With r²SCAN+rVV10, we obtain for Cs₂LiAuCl₆ (cesium lithium gold chloride) (space group No. 139) an average volume of cesium atoms by Bader partitioning of 36.7 Å^3, an average volume of lithium atoms by Bader partitioning of 3.7 Å^3, an average volume of gold atoms by Bader partitioning of 18.3 Å^3 and an average volume of chlorine atoms by Bader partitioning of 30.5 Å^3.